coherent Si$_{0.75}$Ge$_{0.25}$/Si(001) heterostructure with Si$_{0.75}$Ge$_{0.25}$ strained to the substrate, Si atom (bonded to 1 H at 1.59 Å and 3 Si at 2.32 to 2.34 Å; bonded to the added H; 7.4 Å into the Si0.75Ge0.25 from the other interface) at interstitial H (charge +1; 8.3 Å into the Si0.75Ge0.25 from the interface) in a stack by HSE06 (remark: one small model of the interface) → IAO-derived net atomic charge q(Si) in the ground state 0.22 e
Pt(111) surface with a 1/4 ML (2×2) oxygen overlayer in fcc hollow sites, N atom (in C5H4N; bonded to 2 C, and to Pt of the surface) of reacted pyridine (split into C5H4N (on O and Pt) and H (on Pt)), 0.94 nm⁻² coverage by RPBE ΔSCF on r2SCAN+rVV10 geometries (remark: not checked against measurements; other products may be lower) → core-level N 1s binding-energy shift (relative to N bonded to 2 C in gaseous pyridine, after adding the adsorbate-free surface's work function) -0.22 eV
Si$_{0.5}$Ge$_{0.5}$(100)-(2×1) at 1 ML H coverage (one H on each dimer atom), band of the N-C stretch of CH2 bonded to C and N (mixed with the N-C stretch of CH3 bonded to N; the higher in wavenumber of 2 such; 3 modes per cell) at the reacting site after the step Si-H* + Hf(NEtMe)4 → Si-Hf(NEtMe)3* + HNEtMe, slab model with a cell area of 1.2 nm² by PBEsol (remark: one random arrangement of the alloy; the product may have lower forms) → mean bond distance of the stretching bonds 1.450 Å
amorphous In-Zn oxide (In:Zn = 1:2), In atom (bonded to 6 O; 2.85 Å from the defect) at interstitial H (charge -1; as H on metal; nearest metals In at 1.9 Å, In at 2.0 Å, Zn at 2.8 Å, In at 2.9 Å and Zn at 3.1 Å) by r2SCAN (remark: not checked against measurements; a learned potential made the glass; usually not the lowest form at this charge; without the cell's charged background, about 0.2 eV higher per unit of positive charge; with the core hole its sign may differ) → initial-state In 1s core-level shift (CLS) from the mean In binding energy in the defect-free film 0.27 eV, initial-state In 1s core-level shift (CLS) from the same atom's binding energy in the pristine structure -0.20 eV
bare θ-TaN(0001), ending in Ta, surface Ta atom (bonded to 3 N, and to O of the adsorbate; level with the adsorbate-free surface's top heavy atom) beside reacted MeOH (split into CH3O (on Ta) and H (on Ta)), coverage 1.12 per nm² by r2SCAN+rVV10 (remark: the surface is metastable, as it has a lower form; other products may be lower) → min. Ta-N bond distance 2.22 Å, longest Ta–N bond length 2.26 Å, bond length between surface Ta and adsorbate O 2.07 Å
amorphous mixed oxide of indium, gallium and zinc in the atomic proportions 1:3:2, O atom (bonded to 2 Ga and 1 Zn; 2.73 Å from the defect) at interstitial H (charge +1; as a hydroxyl; nearest metals Zn at 2.5 Å, Zn at 2.5 Å, In at 2.6 Å, In at 2.7 Å and In at 2.8 Å) by r2SCAN (remark: such values missed their lab check; a learned potential made the glass) → ¹⁷O quadrupole coupling constant (C_Q) 5.38 MHz, electric field gradient asymmetry parameter 0.41
a Ga dangling bond (backed by two As and one O) near the interface of Al2O3 on Ga-terminated GaAs(001), 0.8 Å into the GaAs from interface 1, the upper cation-terminated (001) face of GaAs against Al2O3, total charge 0, reaction: among the atoms of Ga• + HF, a step that breaks As-Ga, Al-O and F-H and forms Al-F by r2SCAN (remark: one path at one site in one model; a more direct path may be much lower; not checked against measurements) → apparent reaction barrier measured from the isolated neutral dangling bond and gaseous HF -0.14 eV
fluorinated m-HfO$_{2}$(-111) at a coverage of 18.3 F atoms nm⁻², O atom (bonded to O, and to Hf of the surface) of intact adsorbed O3, 0.76 nm⁻² coverage by r2SCAN ΔSCF on r2SCAN+rVV10 geometries (remark: its lab check passed, but had no case like this; the surface is metastable, as it has a lower form; less sure, as electrons probably drifted into a level that the hole pulls down) → O 1s binding energy (referenced to the vacuum level of the adsorbate-free surface, calibrated to one measured line) 540.24 eV, O 1s chemical shift referenced to the substrate's own O 1s line 2.40 eV, final-state relaxation term in BE(O 1s) − BE(substrate O 1s) -0.38 eV
wurtzite GaN [P63mc], Mn on Ga's site next to a vacancy of N, charge +1, spin 2, about Cs symmetry, nucleus: Ga with 4 N at 1.93 to 1.95 Å, 3.23 Å from the atom with the most spin, mean of 2 alike by DD-PBE0 on HSE06 geometries (remark: the isotropic part lacks core polarization) → A$_{iso}$(⁶⁹Ga) 16.7 MHz, dipolar hyperfine coupling T(⁶⁹Ga) (A∥ = A$_{iso}$ + 2T) 1.32 MHz
GaAl3P4 [P-43m], Ru on Ga's site, an ordered alloy by HSE06 → nearest-neighbour distance d$_{NN}$ of Ru (neighbour: P), charge -2 2.35 Å, distance of the Ru atom from the lattice site, charge -2 0.00 Å
hafnon (HfSiO$_{4}$), Al-Si pair (Al$_{Si}$–Si$_{Hf}$), charge -2, spin 1/2, about C1 symmetry, nucleus: O with 2 Si at 1.65 to 1.77 Å and 1 Hf at 2.25 Å, 1.77 Å from the atom with the most spin by r2SCAN on HSE06 geometries → ¹⁷O nuclear quadrupole coupling e²Qq/h 3.87 MHz, net unpaired spin inside the atomic Voronoi polyhedron 0.029 electrons
protonolysis reaction BCl$_{2}$CH$_{3}$(g) + HCl(g) → BCl$_{3}$(g) + CH$_{4}$(g) by ωB97X-D3(BJ) → entropy change of the reaction at 298 K and 1 bar -19.2 J/(mol K), zero-point energy correction to the reaction enthalpy 6.7 kJ mol⁻¹
the reaction SiH3N(C(CH3)(NCH(CH3)2))(CH(CH3)2)* → SiH2N(C(CH3)(NCH(CH3)2))(CH(CH3)2)* + H* on Co(0001) by harmonic transition-state theory on RPBE//rev-vdW-DF2 (remark: a lower, chelated state may have been missed; the path may rise further; it probably has a faster way to split; only an estimate, as no saddle converged; further bonds break past the saddle; the reactant is unbound in this method, so this means little) → decadic logarithm of the forward rate coefficient in s⁻¹ at 200 °C 5.4, decadic logarithm of the forward rate coefficient in s⁻¹ at 300 °C 6.4, decadic logarithm of the forward rate coefficient in s⁻¹ at 400 °C 7.2
amorphous ternary oxide containing indium and gallium in a mole ratio of 2 to 1, O atom (bonded to 3 In and 1 Ga; 3.97 Å from the defect) at an O vacancy holding two H (charge 0; as two H on metals; the missing O was bonded to 2 In and 2 Ga; nearest metals In at 1.9 Å, Ga at 2.1 Å, In at 2.1 Å, Ga at 2.9 Å and Ga at 3.4 Å) by r2SCAN (remark: such values missed their lab check; a learned potential made the glass; includes a lasting rearrangement of the glass; the sign means little, as η is near 1) → ¹⁷O quadrupole coupling constant (C_Q) -1.57 MHz, electric field gradient asymmetry parameter 0.92
Cu [Fm-3m, no. 225], (100) cleavage through a layer of substitutional Zn on Cu sites, Γ_Zn = 3.92 nm⁻² (1 per 4 primitive 2D cells), cell charge q = 0, cleaved between atomic planes spaced by 1.79 Å by PBEsol on rescaled r2SCAN geometries (remark: not checked against measurements) → rigid ΔW$_{sep}$ per Zn atom (doped minus pure crystal) -0.27 eV, ideal cleavage strength (rigid separation, estimated at the opening where the r2SCAN stress peaks) 23.5 GPa, peak traction change Δσ$_{max}$/σ$_{max}$,0 relative to the pure crystal (estimated at the r²SCAN peak opening) -5.7 %
Ni2Al3 [P-3m1], dissolved Nb, rich limits set by the pure elements or spontaneous vacancies, ignoring other compounds by optB86b-vdW on r2SCAN geometries (remark: the same calculation in r2SCAN missed its lab check; may not be converged with the cell's size; this route is in doubt) → Q (V_Ni mechanism, equilibrium, Ni-rich, from the most stable site) 5.88 eV, activation energy for Ni-vacancy-mediated diffusion at equilibrium under Al-rich conditions, referenced to the most stable site 1.76 eV